trigonal BaSi2
functional: HSE06 hybrid DFT
density of states within about 0.4 eV of the Fermi level: 0.218 states/eV per atom

monoclinic Zr3HfSeTe7 (space group Pm, no. 6), substitutional Bi on the Te site (site 5 of 7), 1 in 14
functional: HISS
density of states within about 0.4 eV of the Fermi level: 0.159 states/eV per atom

hexagonal AlPtHf (space group P-62m, no. 189)
functional: r2SCAN meta-GGA
remark: doubtful: the cells may differ in a second way, such as a distortion that only some of them made, so their differences needn't come from the stated change
density of states within about 0.4 eV of the Fermi level: 0.306 states/eV per atom

cubic IrMoTiZr (space group F-43m, no. 216), neutral H in an interstitial position, 32-atom cell
functional: HSE06 hybrid DFT
density of states within about 0.4 eV of the Fermi level: 0.534 states/eV per atom

tetragonal Zn3Zr4Hf (space group P4/mmm, no. 123), substitutional W on the Zr site (next to 4 Hf, 4 Zn and 4 Zr), 1 in 16
functional: DFT (PBEsol)
density of states within about 0.4 eV of the Fermi level: 0.824 states/eV per atom

tetragonal Al2PtPd5 (space group I4/mmm, no. 139)
functional: r2SCAN+rVV10
density of states within about 0.4 eV of the Fermi level: 0.694 states/eV per atom

hexagonal GaHf6Sb2 (space group P-62m, no. 189)
functional: DFT (PBEsol)
density of states within about 0.4 eV of the Fermi level: 0.389 states/eV per atom

triclinic Al2Ga2N3As (space group P1, no. 1), neutral Al antisite on the As site (next to 1 Al and 3 Ga), 32-atom cell
functional: HISS
density of states within about 0.4 eV of the Fermi level: 0.082 states/eV per atom